{"formula": "indium gallium zinc oxide", "sg": "No. 10", "case": "gallium vacancy complexed with silicon replacing gallium, Ga and Zn ordered in rows, charge -1, spin 1/2, about C1 symmetry, nucleus: O with 2 Ga at 1.89 to 2.20 Å and 2 Zn at 1.98 to 1.99 Å, 2.55 Å from the atom with the most spin", "xc": "DD-PBE0 on HSE06 geometries", "remark": "this charge is never the stable one", "isotropic ¹⁷O hyperfine coupling a [MHz]": -25.3, "axial ¹⁷O hyperfine coupling b (A∥ = a + 2b) [MHz]": -15.3, "net spin on the atom (in its Voronoi cell) [electrons]": 0.087}
{"formula": "alpha-quartz silicon(IV) oxide", "sg": "No. 154", "case": "iron replacing silicon, charge 0, spin 2, about C2 symmetry, nucleus: O with 1 Si at 1.62 Å and 1 Fe at 1.76 Å, 1.76 Å from the atom with the most spin, mean of 2 alike", "xc": "PBEsol on HSE06 geometries", "isotropic ¹⁷O hyperfine coupling a [MHz]": -15.1, "axial ¹⁷O hyperfine coupling b (A∥ = a + 2b) [MHz]": -3.70, "quadrupole coupling eQVzz/h of ¹⁷O [MHz]": -4.09, "net spin on the atom (in its Voronoi cell) [electrons]": 0.194}
{"formula": "beta-gallium sesquioxide", "case": "interstitial hydrogen atom complexed with iron replacing gallium, charge +1, spin 5/2, on the Ga site with 6 O at a mean 2.00 Å, about Cs symmetry, nucleus: O with 1 H at 1.05 Å, 2 Ga at 1.93 Å and 1 Fe at 2.16 Å, 2.16 Å from the atom with the most spin", "xc": "DD-PBE0 on HSE06 geometries", "isotropic ¹⁷O hyperfine coupling a [MHz]": -9.67, "axial ¹⁷O hyperfine coupling b (A∥ = a + 2b) [MHz]": -2.11, "quadrupole coupling eQVzz/h of ¹⁷O [MHz]": 2.02, "net spin on the atom (in its Voronoi cell) [electrons]": 0.048}
{"formula": "magnesium monoxide", "case": "carbon replacing oxygen, charge +3, spin 1/2, about Cs symmetry, nucleus: O with 6 Mg at 1.90 to 2.20 Å, 3.09 Å from the atom with the most spin, mean of 2 alike", "xc": "r2SCAN on HSE06 geometries", "remark": "this charge is never the stable one; in a test radical the isotropic part was over 25% off the all-electron value", "isotropic ¹⁷O hyperfine coupling a [MHz]": -2.78, "axial ¹⁷O hyperfine coupling b (A∥ = a + 2b) [MHz]": -1.57}
{"formula": "hafnium zirconate", "sg": "No. 7", "case": "gallium replacing hafnium, polar orthorhombic phase, Hf and Zr in alternate (001) planes, charge 0, spin 1/2, about C1 symmetry, nucleus: O with 1 Ga at 2.03 Å, 1 Hf at 2.36 Å and 1 Zr at 2.36 Å, with the most spin", "xc": "PBEsol on HSE06 geometries", "remark": "a lower, rearranged state exists", "isotropic ¹⁷O hyperfine coupling a [MHz]": -25.6, "axial ¹⁷O hyperfine coupling b (A∥ = a + 2b) [MHz]": -87.4, "quadrupole coupling eQVzz/h of ¹⁷O [MHz]": -8.02, "net spin on the atom (in its Voronoi cell) [electrons]": 0.589}
{"formula": "zinc monoxide", "case": "zinc vacancy complexed with nitrogen replacing oxygen, charge 0, spin 1/2, about C1 symmetry, nucleus: O with 1 N at 1.37 Å and 2 Zn at 2.06 to 2.07 Å, part of the defect, 1.37 Å from the atom with the most spin", "xc": "PBEsol on HSE06 geometries", "remark": "this charge is never the stable one", "isotropic ¹⁷O hyperfine coupling a [MHz]": -20.6, "axial ¹⁷O hyperfine coupling b (A∥ = a + 2b) [MHz]": -41.3, "quadrupole coupling eQVzz/h of ¹⁷O [MHz]": -10.4, "net spin on the atom (in its Voronoi cell) [electrons]": 0.243}
{"formula": "baddeleyite-type hafnium(IV) oxide", "case": "interstitial tungsten atom, charge +1, spin 1/2, about C1 symmetry, nucleus: O with 4 Hf at 2.15 to 2.42 Å and 1 W at 2.20 Å, 2.2 Å from the atom with the most spin", "xc": "DD-PBE0 on HSE06 geometries", "isotropic ¹⁷O hyperfine coupling a [MHz]": -5.92, "axial ¹⁷O hyperfine coupling b (A∥ = a + 2b) [MHz]": -3.07, "quadrupole coupling eQVzz/h of ¹⁷O [MHz]": -2.41, "net spin on the atom (in its Voronoi cell) [electrons]": 0.029}
{"formula": "anatase (titanium(IV) oxide)", "case": "copper replacing titanium, charge +2, spin 5/2, about Cs symmetry, nucleus: O with 1 Cu at 2.01 Å and 2 Ti at 2.08 to 2.16 Å, 2.01 Å from the atom with the most spin, mean of 2 alike", "xc": "PBEsol on HSE06 geometries", "remark": "a lower, rearranged state exists", "isotropic ¹⁷O hyperfine coupling a [MHz]": -11.1, "axial ¹⁷O hyperfine coupling b (A∥ = a + 2b) [MHz]": -16.6, "quadrupole coupling eQVzz/h of ¹⁷O [MHz]": -7.86, "net spin on the atom (in its Voronoi cell) [electrons]": 0.858}
{"formula": "disilicon dinitride oxide", "sg": "No. 36", "case": "nitrogen vacancy complexed with fluorine replacing oxygen, charge +1, spin 1/2, about C1 symmetry, nucleus: O with 2 Si at 1.61 to 1.63 Å, 1.61 Å from the atom with the most spin", "xc": "PBEsol on HSE06 geometries", "remark": "this charge is never the stable one", "isotropic ¹⁷O hyperfine coupling a [MHz]": -19.1, "axial ¹⁷O hyperfine coupling b (A∥ = a + 2b) [MHz]": -6.25, "quadrupole coupling eQVzz/h of ¹⁷O [MHz]": -4.93, "net spin on the atom (in its Voronoi cell) [electrons]": 0.039}
{"formula": "α-aluminum(III) oxide", "case": "oxygen vacancy complexed with nitrogen replacing oxygen, charge +2, spin 1/2, about C1 symmetry, nucleus: O with 4 Al at 1.86 to 2.03 Å, 2.5 Å from the atom with the most spin", "xc": "PBEsol on HSE06 geometries", "isotropic ¹⁷O hyperfine coupling a [MHz]": -7.82, "axial ¹⁷O hyperfine coupling b (A∥ = a + 2b) [MHz]": -6.33, "quadrupole coupling eQVzz/h of ¹⁷O [MHz]": 1.96, "net spin on the atom (in its Voronoi cell) [electrons]": 0.035}
{"formula": "monoclinic ZrO2", "sg": "P21/c", "case": "Fe on Zr's site, charge 0, spin 2, about C1 symmetry, nucleus: O with 3 Zr at 2.10 to 2.20 Å and 1 Fe at 2.31 Å, 2.31 Å from the atom with the most spin", "xc": "r2SCAN on HSE06 geometries", "remark": "the ground state is unsure; in a test radical the isotropic part was over 25% off the all-electron value", "isotropic ¹⁷O hyperfine coupling a [MHz]": -10.7, "axial ¹⁷O hyperfine coupling b (A∥ = a + 2b) [MHz]": -2.89}
{"formula": "ZrSiO4", "sg": "I41/amd", "case": "vacancy of Zr, charge +1, spin 1/2, about C1 symmetry, nucleus: O with 1 Si at 1.63 Å and 2 Zr at 2.11 to 2.32 Å, 2.77 Å from the atom with the most spin", "xc": "PBEsol on HSE06 geometries", "remark": "the state is in doubt", "isotropic ¹⁷O hyperfine coupling a [MHz]": -3.75, "axial ¹⁷O hyperfine coupling b (A∥ = a + 2b) [MHz]": -6.98, "net spin on the atom (in its Voronoi cell) [electrons]": 0.042}
{"formula": "bixbyite diindium trioxide", "case": "interstitial fluorine atom complexed with nitrogen replacing oxygen, charge -1, spin 1/2, about C1 symmetry, nucleus: O with 4 In at 2.17 to 2.21 Å, 2.8 Å from the atom with the most spin", "xc": "DD-PBE0 on HSE06 geometries", "remark": "a lower, rearranged state exists", "isotropic ¹⁷O hyperfine coupling a [MHz]": -11.7, "axial ¹⁷O hyperfine coupling b (A∥ = a + 2b) [MHz]": -6.59, "quadrupole coupling eQVzz/h of ¹⁷O [MHz]": 1.01, "net spin on the atom (in its Voronoi cell) [electrons]": 0.036}
{"formula": "tetragonal rutile tin(IV) oxide", "case": "magnesium replacing tin, charge +1, spin 3/2, about Cs symmetry, nucleus: O with 2 Sn at 2.16 to 2.18 Å and 1 Mg at 2.22 Å, with the most spin, mean of 3 alike", "xc": "PBEsol on HSE06 geometries", "remark": "a lower, rearranged state exists; the ground state is unsure; not a gapped ground state in this method", "isotropic ¹⁷O hyperfine coupling a [MHz]": -7.53, "axial ¹⁷O hyperfine coupling b (A∥ = a + 2b) [MHz]": -27.9, "quadrupole coupling eQVzz/h of ¹⁷O [MHz]": -6.44, "net spin on the atom (in its Voronoi cell) [electrons]": 0.619}
{"formula": "cubic yttrium sesquioxide", "case": "yttrium vacancy, charge 0, spin 1/2, on the Y site with 6 O at a mean 2.28 Å, about C2 symmetry, nucleus: O with 1 O at 1.32 Å and 2 Y at 2.57 to 2.61 Å, with the most spin, mean of 2 alike", "xc": "r2SCAN on HSE06 geometries", "remark": "in a test radical the isotropic part was over 25% off the all-electron value", "isotropic ¹⁷O hyperfine coupling a [MHz]": -69.0, "axial ¹⁷O hyperfine coupling b (A∥ = a + 2b) [MHz]": -81.9}
{"formula": "HfSiO4", "sg": "I41/amd", "case": "Ge on Hf's site, charge -1, spin 1/2, about C2v symmetry, nucleus: O with 1 Si at 1.62 Å, 1 Ge at 2.17 Å and 1 Hf at 2.18 Å, 2.17 Å from the atom with the most spin, mean of 2 alike", "xc": "r2SCAN on HSE06 geometries", "remark": "this charge is never the stable one; in a test radical the isotropic part was over 25% off the all-electron value", "isotropic ¹⁷O hyperfine coupling a [MHz]": -97.9, "axial ¹⁷O hyperfine coupling b (A∥ = a + 2b) [MHz]": -12.7}